DFT results

[PBE0] trigonal LaYO₃ in P-3m1, under +3.38% shear between [11-20] and [1-100]: theoretical smallest direct gap = 5.928 eV
[GW (G₀W₀@PBE)] cubic perovskite CsHgF₃: theoretical smallest direct gap = 4.399 eV
[GW (G₀W₀@PBE)] cubic BAs in F-43m: theoretical smallest direct gap = 4.107 eV; vs experimental value: smallest direct gap = 4.12 eV (298 K, ellipsometry)
[PBE] 4H-SiC in P63mc, started as P63mc: theoretical smallest direct gap = 3.342 eV; vs experimental value: SiC (cubic, F-43m): smallest direct gap = 6.0 eV (300 K)
[HSE06@PBE] H3TeCCl3 in P21/c, +1% uniaxial strain along [010]: theoretical smallest direct gap = 4.119 eV
[SCAN] tetragonal ordered Hf₀.₂Zr₀.₈O₂ in I4/mmm, -2.25% biaxial strain parallel to (001), zero out-of-plane strain: theoretical smallest direct gap = 4.197 eV
[HSE06] orthorhombic CuGaAsBr in I2₁2₁2₁: theoretical smallest direct gap = 1.165 eV
[HSE06@PBE] orthorhombic Y₂Se₃ in Pnma, (001) in-plane biaxial strain of -1%: theoretical smallest direct gap = 1.140 eV
[PBEsol] tetragonal ordered Cs₀.₅Rb₀.₅PbCl₃ in P4/mmm: theoretical smallest direct gap = 1.845 eV
[LDA] cubic CaZrO3 in Pm-3m, at 4.5 GPa: theoretical smallest direct gap = 3.522 eV
[HSE06@PBE] orthorhombic InGaAlSb₃ in Imm2: theoretical smallest direct gap = 0.880 eV
[HSE06@PBE] GeSiO4 in P-421m, +1% biaxial strain in the (001) plane: theoretical smallest direct gap = 4.840 eV
[LDA] BeHgZn2Te4 in C2: theoretical smallest direct gap = 0.872 eV
[HSE06@PBE] cadmoselite (CdSe): theoretical smallest direct gap = 1.327 eV; vs experimental value: band gap = 1.8 eV (0 K)
[PBE] orthorhombic K₃SbS₄, +2% biaxial strain parallel to (001), zero out-of-plane strain: theoretical smallest direct gap = 2.165 eV
[PBE] orthorhombic PTaF₈ in Cmmm, lattice parameters set to AsTaF₈ values: theoretical smallest direct gap = 2.646 eV
[r²SCAN+D3(BJ)] tetragonal ordered Sr₀.₅Ca₀.₅Br₂ in P4/nmm: theoretical smallest direct gap = 4.163 eV
[GW (G₀W₀@PBE)] TiGeO4 in Cmmm, on the lattice of SnGeO4: theoretical smallest direct gap = 2.314 eV
[PBEsol+D3(BJ)] rutile SnO₂ in P4₂/mnm, ε = +2% along [001], all other strain components zero: theoretical smallest direct gap = 0.618 eV; vs experimental value: unstrained SnO2 (P42/mnm): band gap = 3.5 eV (approximate)
[HSE06@PBE] monoclinic Li₆S₂HI in C2, (001) in-plane biaxial strain of -3%: theoretical smallest direct gap = 4.796 eV
[WC] tetragonal PbSrTi₂O₆ in P4mm, uniaxial strain ∥ [110]: +3%: theoretical smallest direct gap = 2.042 eV
[revPBE] tetragonal ordered In₀.₅Al₀.₅Sb in P-4m2, (001) in-plane biaxial strain of -2.25%: theoretical smallest direct gap = 0.732 eV
[RPBE] trigonal GeSi₂ in P3m1: theoretical smallest direct gap = 1.029 eV
[PBE] rhombohedral ScInAl₂O₆ in R3, -3% biaxial strain parallel to (0001), zero out-of-plane strain: theoretical smallest direct gap = 3.929 eV